First-principles data

Within PBEsol, ordered YHf₀.₇₅Zr₀.₂₅Bi (C2/m) is found to have a θ_D^el of 229.9 K.